Computed values

compound, space group, case, method, remark, axial hyperfine parameter b of ⁹¹Zr (defined by A∥ = a + 2b) [MHz]
HfZrO4, Pc, "Al on Hf's site next to C on O's site, polar orthorhombic phase, Hf and Zr in alternate (001) planes, charge 0, spin 1/2, on the O site with 2 Hf and 1 Zr at a mean 2.11 Å, about C1 symmetry, nucleus: Zr with 7 O at 2.03 to 2.78 Å and 1 C at 2.31 Å, 2.31 Å from the atom with the most spin", DD-PBE0 on HSE06 geometries, the isotropic part lacks core polarization, -0.72
monoclinic zirconia, -, "Y incorporated on the Zr sublattice adjacent to C incorporated on the O sublattice, charge 0, spin 1/2, on the O site with 3 Zr at a mean 2.09 Å, about C1 symmetry, nucleus: Zr with 6 O at 2.09 to 2.31 Å and 1 C at 2.25 Å, 2.25 Å from the atom with the most spin", r2SCAN on HSE06 geometries, the isotropic part lacks core polarization; in a test radical the isotropic part was over 25% off the all-electron value, -1.25
zircon-type ZrSiO4, -, "interstitial H atom adjacent to F incorporated on the O sublattice, charge +1, spin 1/2, about C1 symmetry, nucleus: Zr with 7 O at 2.12 to 2.49 Å and 1 F at 2.35 Å, with the most spin", DD-PBE0 on HSE06 geometries, "hardly checked against measurements for such a metal; this charge is never the stable one; the orbital term is left out, and may be large; the isotropic part lacks core polarization", 27.4